Calculated properties

Crystal & Space group & System & Theory & Remark & Result \\
\hline
monoclinic Ge3Si5 & Pm & neutral Si_i defect, in the germanium-rich limit, using a cell of 32 atoms & DFT (PBEsol) & - & E_f 3.19 eV \\
rhombohedral InGaSSe & R3m & freestanding sheet, 3-layer & HSE06@PBE & doubtful & CBM depth below vacuum 3.79 eV \\
monoclinic HfS3 & P2_1/m & - & GLLB-SC & - & electron effective mass m* 0.65 m₀ \\
rhombohedral SrHfCO & R3m & (11-20) surface plane, film 5.2 angstroms in thickness & DFT (PBE) & - & mean nearest-neighbor separation 2.227 angstrom; slab thickness between the outermost nuclei 4.154 angstrom; minimum interatomic distance 2.140 angstrom \\
monoclinic CuAlI4 & C2/m & - & PBE+D3(BJ) & - & a 13.49 angstrom; b 3.989 angstrom; cell parameter along the c axis 6.921 angstrom; ρ_calc 5.419 g/cm³; mean nearest-neighbor separation 2.761 angstrom; cell angle beta (conventional cell) 100.2 deg \\
trigonal TiSnS2Se2 & P3m1 & - & rev-vdW-DF2 & - & computed HOMO-LUMO gap 0.106 eV \\
ZnIn2S4 & - & neutral V_Zn defect in a sheet, 28-atom simulation cell & DFT (PBE) & doubtful & electron work function 6.82 eV \\
luzonite AlGa3As4 & P-43m & - & DFT (PBEsol) & - & polycrystalline transverse sound velocity 2.930 km/s; Debye temperature from elastic constants 341.8 K \\